Computed values

YSc5AlN7 (space group Cm), neutral Sc vacancy (site 3 of 5), 42-atom cell
functional: DFT-PBEsol
remark: doubtful: the moment doesn't fit the electron count, so bands are partly filled on this k-mesh
calculated widest DOS gap near the Fermi level EF: 0.540 eV
calculated E_LUMO − E_HOMO: 0.000 eV

Mn2CoO6, sheet
functional: DFT-HSE06
calculated widest DOS gap near the Fermi level EF: 2.972 eV
calculated E_LUMO − E_HOMO: 2.972 eV
maximum spin magnetic moment on a single atom: 2.794 μ_B

CrSrF₅ (space group C2/c), O_F center (site 3 of 3), substituted fraction x = 1/20
functional: DFT-r2SCAN
calculated widest DOS gap near the Fermi level EF: 0.766 eV
calculated E_LUMO − E_HOMO: 0.766 eV

TiNa₄O₄ (space group P-1), neutral Vac_Na center (site 2 of 4), calculated in a cell of 36 atoms
functional: HISS
calculated widest DOS gap near the Fermi level EF: 4.066 eV
calculated E_LUMO − E_HOMO: 1.187 eV
net spin magnetic moment per cell: 1 μ_B
maximum spin magnetic moment on a single atom: 0.666 μ_B

ordered WS₀.₅Se₁.₅ (space group Imm2), neutral Vac_Se center (site 3 of 3), calculated in a cell of 24 atoms
functional: rev-vdW-DF2
calculated widest DOS gap near the Fermi level EF: 0.616 eV
calculated E_LUMO − E_HOMO: 0.616 eV

InHg₂RbTe₄ (space group I222), neutral Hg_In center, calculated in a cell of 32 atoms
functional: TASK
calculated widest DOS gap near the Fermi level EF: 1.872 eV
calculated E_LUMO − E_HOMO: 0.000 eV

MgAc2O4 (space group I4/mmm), neutral O vacancy (next to 2 Mg), 35-atom cell
functional: DFT-r2SCAN
calculated widest DOS gap near the Fermi level EF: 2.457 eV
calculated E_LUMO − E_HOMO: 0.674 eV

Zn₄Hg₃Te₇ (space group Cm), Ag_Zn center (site 1 of 4), substituted fraction x = 1/12
functional: DFT-HSE06
calculated widest DOS gap near the Fermi level EF: 0.838 eV
calculated E_LUMO − E_HOMO: 0.000 eV

GaSc₂YN₄ (space group R3m), neutral Y_Ga center (site 2 of 2), calculated in a cell of 48 atoms
functional: DFT-HSE06
calculated widest DOS gap near the Fermi level EF: 1.238 eV
calculated E_LUMO − E_HOMO: 1.238 eV

NaRb₂P (space group P6₃/mmc)
functional: DFT-HSE06
calculated widest DOS gap near the Fermi level EF: 0.857 eV
calculated E_LUMO − E_HOMO: 0.857 eV

Ga₂SrB₂O₇ (space group R32)
functional: DFT-HSE06
calculated widest DOS gap near the Fermi level EF: 5.707 eV
calculated E_LUMO − E_HOMO: 5.707 eV

SnZnCu₂S₄ (space group I-42m), Pd_Cu center, substituted fraction x = 1/10
functional: DFT-HSE06
calculated widest DOS gap near the Fermi level EF: 0.676 eV
calculated E_LUMO − E_HOMO: 0.000 eV

2H-TaLiS₂, Na_Li center, substituted fraction x = 1/8
functional: mBJ
calculated widest DOS gap near the Fermi level EF: 1.038 eV
calculated E_LUMO − E_HOMO: 1.038 eV

Li2TlAsS4 (space group I-42m), Mg substituting for Li, 1 in 8
functional: DFT-HSE06
calculated widest DOS gap near the Fermi level EF: 1.853 eV
calculated E_LUMO − E_HOMO: 0.000 eV

ordered CsCl₀.₂₅I₀.₇₅ (space group Cmmm), K_Cs center (next to 1 Cl and 5 I), substituted fraction x = 1/16
functional: DFT-HSE06
calculated widest DOS gap near the Fermi level EF: 4.795 eV
calculated E_LUMO − E_HOMO: 4.795 eV

Sc₄C₃ (space group I-43d), Ti_Sc center, substituted fraction x = 1/32
functional: DFT-HSE06
calculated widest DOS gap near the Fermi level EF: 0.938 eV
calculated E_LUMO − E_HOMO: 0.000 eV

CdZn5O6 (space group C2/m), neutral O vacancy (next to 6 Zn), 24-atom cell
functional: DFT-HSE06
calculated widest DOS gap near the Fermi level EF: 1.271 eV
calculated E_LUMO − E_HOMO: 1.271 eV

MgZn7O8 (space group R3m), Ga substituting for Zn (site 1 of 7), 1 in 21
functional: DFT-HSE06
remark: doubtful
calculated widest DOS gap near the Fermi level EF: 1.195 eV

ordered BaSe₀.₂₅Te₀.₇₅ (space group Pmmm), S_Te center (site 2 of 2), substituted fraction x = 1/12
functional: evGW@r2SCAN
calculated widest DOS gap near the Fermi level EF: 2.836 eV
calculated E_LUMO − E_HOMO: 2.836 eV

TiFe₃Bi₃PbO₁₂ (space group P1), neutral Vac_Bi center (site 2 of 3), calculated in a cell of 40 atoms
functional: DFT-r2SCAN
remark: not the ground state
calculated widest DOS gap near the Fermi level EF: 0.390 eV
calculated E_LUMO − E_HOMO: 0.390 eV

Zr₂CaTeO₈ (space group Cmmm), Cl_O center (next to 1 Ca, 1 Te and 1 Zr), substituted fraction x = 1/16
functional: r2SCAN+D3(BJ)
remark: doubtful
calculated widest DOS gap near the Fermi level EF: 1.449 eV

PdCs₂I₂Br₄ (space group I4/mmm)
functional: DFT-HSE06
calculated widest DOS gap near the Fermi level EF: 1.483 eV
calculated E_LUMO − E_HOMO: 1.483 eV

BiLaCa₂O₆ (space group R-3), S_O center, 4.17% S doping
functional: r2SCAN+rVV10
calculated widest DOS gap near the Fermi level EF: 2.280 eV
calculated E_LUMO − E_HOMO: 2.280 eV

Cd₂GeSe₄ (space group I-4), neutral Oᵢ center, calculated in a cell of 35 atoms
functional: DFT (LDA)
calculated widest DOS gap near the Fermi level EF: 0.848 eV
calculated E_LUMO − E_HOMO: 0.848 eV